First-principles data

Task: estimate the DFT-r2SCAN result for InTa3N6 in C2/m.
Answer: formation energy -1.0 eV/atom

Task: estimate the r2SCAN+rVV10 result for In₂Sn₂S₅ (indium tin sulfide) in P2₁/m, No. 11.
Answer: formation energy -0.7 eV/atom

Task: estimate the r2SCAN+U result for ZrV₂O₆ (zirconium vanadium oxide) in Pbcn, No. 60.
Answer: formation energy -2.9 eV/atom

Q: What does DFT-r2SCAN give for TlInO3 in R-3?
A: The formation energy is -1.3 eV/atom.

Task: estimate the DFT-r2SCAN result for FeSi₂ (iron silicide) in Pmmn, No. 59.
Answer: formation energy 0.0 eV/atom
In the lab, FeSi2 (Cmce) shows a formation enthalpy of -18.6 kcal/mol (298 K).

Task: estimate the DFT-r2SCAN result for BaAg3P in I4/mmm.
Answer: formation energy -0.4 eV/atom

Q: What does DFT-PBEsol give for Hf₂₅Zr₆FeC₃₂ (hafnium zirconium iron carbide) in Pm3̄m, No. 221?
A: The formation energy is -0.9 eV/atom.

Q: What does DFT-r2SCAN give for Y₂Fe₂GaGe₃ (yttrium iron gallium germanide) in Amm2, No. 38?
A: The formation energy is -0.6 eV/atom.

Task: estimate the r2SCAN+rVV10 result for ZrMo₂O₇ (zirconium molybdenum oxide) in C2/c, No. 15.
Answer: formation energy -2.6 eV/atom

Q: What does DFT-PBEsol give for Ca₇Ni₂₀H₂₃ (calcium nickel hydride) in I4/mmm, No. 139?
A: The formation energy is -0.3 eV/atom.

Task: estimate the DFT-r2SCAN result for Ga₄O₅ (gallium oxide) in C2/c, No. 15.
Answer: formation energy -1.9 eV/atom

Q: What does r2SCAN+rVV10 give for Ti₂SnO₆ (titanium tin oxide) in P4̄2₁m, No. 113?
A: The formation energy is -2.9 eV/atom.

Q: What does r2SCAN+rVV10 give for PtSnS₂ (platinum tin sulfide) in Pc, No. 7?
A: The formation energy is -0.6 eV/atom.

Q: What does DFT-r2SCAN give for NiAl₃SiN₅ in P2₁, No. 4?
A: The formation energy is -1.2 eV/atom.

Q: What does DFT-r2SCAN give for ScAl3C3 in Pbca?
A: The formation energy is -0.5 eV/atom.

Task: estimate the r2SCAN+rVV10 result for AlSiTe3 in P-31m.
Answer: formation energy -0.3 eV/atom

Q: What does r2SCAN+rVV10 give for YC₃N₅ in P2₁/c, No. 14?
A: The formation energy is -0.6 eV/atom.

Q: What does DFT-r2SCAN give for Fe₅Al₆ intermetallic in Immm, No. 71?
A: The formation energy is -0.2 eV/atom.

Task: estimate the DFT-HSE06 result for K₉Co₇O₁₆ (potassium cobalt oxide) in P2, No. 3.
Answer: formation energy -1.4 eV/atom

Q: What does r2SCAN+rVV10 give for CuSnOF7 in P1?
A: The formation energy is -2.0 eV/atom.

Task: estimate the DFT-r2SCAN result for WSi₃ (tungsten silicide) in Fddd, No. 70.
Answer: formation energy -0.1 eV/atom

Task: estimate the DFT-PBEsol result for HfFeGaH in P4/nmm.
Answer: formation energy -0.4 eV/atom

Q: What does DFT-r2SCAN give for VGaSi₂ (vanadium gallium silicide) in P4/nmm, No. 129?
A: The formation energy is -0.2 eV/atom.

Q: What does DFT-r2SCAN give for In₂HfGeTe₆ in P3, No. 143?
A: The formation energy is -0.5 eV/atom.

Task: estimate the r2SCAN+rVV10 result for VSb (vanadium antimonide) in Cmcm, No. 63.
Answer: formation energy -0.3 eV/atom

Task: estimate the DFT-r2SCAN result for LaAg5In2 in P21/m.
Answer: formation energy -0.2 eV/atom

Task: estimate the DFT-r2SCAN result for CaCdVO3Te in P21.
Answer: formation energy -2.1 eV/atom

Q: What does r2SCAN+rVV10 give for Cr2RuS5 in Cc?
A: The formation energy is -0.7 eV/atom.

Task: estimate the DFT-r2SCAN result for Ge₃Si in P4̄m2, No. 115.
Answer: formation energy 0.0 eV/atom

Q: What does DFT-r2SCAN give for NaMoRe2O6 in P-1 (no spin)?
A: The formation energy is -1.8 eV/atom.

Q: What does r2SCAN+rVV10 give for Sn₈SeS₇ in R3, No. 146?
A: The formation energy is -0.5 eV/atom.

Task: estimate the DFT-r2SCAN result for RuAl₂Sn₄ intermetallic in I4/mmm, No. 139.
Answer: formation energy -0.2 eV/atom